DFT (r2SCAN) predicts that La3ZnBr3 (Pm-3m) has a bulk modulus B0 of 45 GPa.

r²SCAN+rVV10 predicts that K3O13Si2Ta3 (No. 189) has a bulk modulus B0 of 115 GPa.

r²SCAN+rVV10 predicts that molybdenum(III) chloride (No. 189) has a density ρ of 3.43 g/cm^3, an energy above the convex hull of competing phases of 13 meV atom⁻¹ and a crystal binding energy relative to isolated atoms of 3.74 eV per atom. Experimentally, MoCl3 (phase not stated) has a density of 3.74 g/cm³.

DFT (r2SCAN) gives Ga2Gd6Pd (No. 71) a largest atomic magnetic moment of 7.37 Bohr magnetons, a μ0M of 0.00 T, a spin polarization ratio at the Fermi energy (absolute value) of 0.0 % and an energetic preference for ferromagnetism over the lowest-lying alternative ordering of -24 meV per magnetic atom.

r²SCAN+U predicts that FeMgMo2O8 (No. 15) has a volume per atom of 11.0 Å^3/atom.

DFT (r2SCAN) gives Mn3Rh4As (R-3m) a density ρ of 9.68 g/cm^3, an energy above the convex hull of competing phases of -5 meV atom⁻¹, a crystal binding energy relative to isolated atoms of 4.79 eV per atom and a N(EF) of 0.19 per eV per atom.

PBE+U gives ferrosoferric oxide (No. 51) a density ρ of 4.83 g/cm^3. In experiments on Fe3O4 (spinel, Fd-3m), the density is 5.24 g/cm³ (X-ray density).

DFT (r2SCAN) predicts that RhAl2 (Fm-3m) has a bulk modulus B0 of 136 GPa.

r²SCAN+U gives CaAgVO4 (Fdd2) an E_f of -2.32 eV per atom.

r²SCAN+rVV10 predicts that Br4Tl2Zn (No. 4) has a volume per atom of 31.7 Å^3/atom.

the RPA on formation and cohesion (on PBEsol's orbitals) gives CdNi4Zr (No. 216) (remark: from hcp Zr) an E_f (RPA) of -0.36 eV per atom.

r²SCAN+U predicts that CoO14Pa4Tm2 (No. 12) (remark: 4f moments left out) has a net spin moment of 0.00 μ_B/atom.

DFT (r2SCAN) gives InLiLu2 (No. 225) a volume per atom of 23.9 Å^3/atom.

DFT (r2SCAN) gives Ga4PtSc (No. 63) (no spin) an E_f of -0.61 eV per atom.

DFT (r2SCAN) predicts that La5Bi3 (P63/mcm) has a largest atomic magnetic moment of 0.31 Bohr magnetons, a μ0M of 0.07 T, a spin polarization ratio at the Fermi energy (absolute value) of 19 % and an energetic preference for ferromagnetism over the lowest-lying alternative ordering of 1 meV per magnetic atom.

hybrid DFT (HSE06) predicts that As2F12S4 (No. 12) has a computed Eg (direct) of 3.57 eV.